crystal  space group  method  density [g/cm³]  energy above competing phases [meV/atom]  cohesive energy [eV/atom]
tetragonal Ca₃BeON₂  P4/mmm, no. 123  DFT (r2SCAN)  2.89  10  4.94